{"formula": "orthorhombic La2RuC", "sg": "#71", "xc": "DFT (r2SCAN)", "electronic DOS in a window of about ±0.2 eV centered on the Fermi energy [states/eV per atom]": 0.739, "average Fermi velocity [10⁵ m/s]": 4.176, "direction-averaged Drude plasma frequency [eV]": 4.003, "directionally averaged resistivity–mean free path product [10⁻¹⁶ Ω m²]": 15.43}
{"formula": "tetragonal Co2IrAl3", "sg": "#123", "xc": "TPSS", "electronic DOS in a window of about ±0.2 eV centered on the Fermi energy [states/eV per atom]": 0.312, "spin polarization near the Fermi level [%]": 47.36, "maximum local spin moment [μB]": 0.297}
{"formula": "orthorhombic Nb2Ti2CN2", "sg": "#44", "xc": "vdW-DF2", "electronic DOS in a window of about ±0.2 eV centered on the Fermi energy [states/eV per atom]": 0.539}
{"formula": "tetragonal Mg2Zr2Hg", "sg": "#139", "xc": "revTPSS", "electronic DOS in a window of about ±0.2 eV centered on the Fermi energy [states/eV per atom]": 0.884}